First-principles data

Ga–Ta pair (neutral atoms, isolated), lowest state found, referenced to the free atoms by scalar-relativistic CCSD(T) (remark: not checked against measurements; lacks spin-orbit coupling, which matters here) => pair interaction energy at an interatomic distance of 1.6 Å 11.57 eV, pair interaction energy at an interatomic distance of 2 Å 0.513 eV, pair interaction energy at an interatomic distance of 2.2 Å -0.879 eV, pair interaction energy at an interatomic distance of 2.4 Å -1.660 eV
amorphous form of InGaZnO4, O atom (bonded to 1 In and 3 Zn; 2.84 Å from the defect) at an O vacancy holding one H (charge +1; as H on metal; the missing O was bonded to 1 Ga and 2 Zn; nearest metals Zn at 1.9 Å, Zn at 2.1 Å, Ga at 2.1 Å, Zn at 2.8 Å and In at 3.3 Å) by r2SCAN (remark: not checked against measurements; a learned potential made the glass; includes a lasting rearrangement of the glass; without the cell's charged background, about 0.2 eV higher per unit of positive charge; with the core hole its sign may differ) => initial-state ΔBE(O 1s) vs. the O mean in the defect-free film 0.76 eV, initial-state contribution to the O 1s binding energy shift, referenced to the same atom with no defect present 0.43 eV
gas-phase reaction AlH2(CH3) → Al(CH3) + H2 by RPBE//PBE0-D3(BJ) (remark: the same calculation in ωB97M-V missed its lab check on main-group barriers) => one-step enthalpy of activation, 298 K 246.1 kJ/mol
MoO2Cl2/GaAs(110) adsorption system with a bare substrate, molecular adsorption, coverage 0.74 nm⁻² by r²SCAN+rVV10 => E_def(surface) 0.52 eV, E(adsorbate in adsorbed geometry) − E(relaxed free adsorbate) 1.12 eV, interaction energy between the deformed adsorbate and the deformed surface -3.08 eV, ΔE_c,nl on adsorption (nonlocal dispersion term) -0.39 eV, ΔE_ZPE on adsorption 0.01 eV, highest adsorbate harmonic frequency 883 cm-1